Calculated properties

r2SCAN predicts that NiIn2 (Fm-3m) has a wavenumber of the lowest-lying optical phonon at the Brillouin zone centre (negative if imaginary) of 139.2 1/cm.
RPBE gives anatase TiO2 (I41/amd) (-1% biaxial strain in the (110) plane) a wavenumber of the lowest-lying optical phonon at the Brillouin zone centre (negative if imaginary) of 72.60 1/cm.
PBE predicts that InGa2Al2Sb5 (R3m) has a wavenumber of the lowest-lying optical phonon at the Brillouin zone centre (negative if imaginary) of 28.99 1/cm.
MACE-MPA-0 (machine-learned potential) predicts that NiPdSi2 (Pmn21) has a wavenumber of the lowest-lying optical phonon at the Brillouin zone centre (negative if imaginary) of 99.15 1/cm.
GFN1-xTB (tight binding) gives WMoSe4 (P-6m2) (+0.75% biaxial strain in the (0001) plane) a wavenumber of the lowest-lying optical phonon at the Brillouin zone centre (negative if imaginary) of 19.07 1/cm.
PET-OMAD-S+D3(BJ) (machine-learned potential) predicts that Si2N2O (Cmc21) (-1.2% biaxial strain in the (010) plane) has a wavenumber of the lowest-lying optical phonon at the Brillouin zone centre (negative if imaginary) of 235.5 1/cm.
WC gives CsCu2I3 (Cmcm) a wavenumber of the lowest-lying optical phonon at the Brillouin zone centre (negative if imaginary) of -34.45 1/cm.
MACE-MPA-0 (machine-learned potential) predicts that ordered PtS0.5Se0.5 (P-6m2) (on the lattice of Ni2SSe) has a wavenumber of the lowest-lying optical phonon at the Brillouin zone centre (negative if imaginary) of 54.88 1/cm.